Compound, Space group, Case, Method, Remark, Surface energy γ [J m-2]
RhCu4Zn5, P4/mmm, "(101) surface, 5.8 Å film", DFT (PBEsol), -, 1.8
tetragonal BaPd2InAl (100) surface, P4/nmm, film 6.8 angstroms in thickness, hybrid DFT (HSE06), doubtful: it includes the strain energy of another functional's geometry, 0.7
monoclinic V2IrTe6 (100) surface, C2/m, film 9.6 angstroms in thickness, hybrid DFT (HSE06), doubtful: it includes the strain energy of another functional's geometry, 0.4
rhombohedral IrRh2NiAl4 (10-10) surface, R-3m, film 3.6 angstroms in thickness, hybrid DFT (HSE06), doubtful: it includes the strain energy of another functional's geometry, 2.3
rhombohedral Sc2SiTe (10-10) surface, R-3m, film 6.8 angstroms in thickness, DFT (LDA), doubtful: it includes the strain energy of another functional's geometry, 1.0
tetragonal Y4Al2O (100) surface, I4/mmm, film 9.1 angstroms in thickness, MACE-MPA-0 (machine-learned potential), -, 0.9
rhombohedral MgPb3S4 (10-10) surface, R-3m, film 3.5 angstroms in thickness, DFT (r2SCAN), -, 0.5
trigonal CuSnSb (11-20) surface, P3m1, film 8.1 angstroms in thickness, DFT (r2SCAN), -, 0.7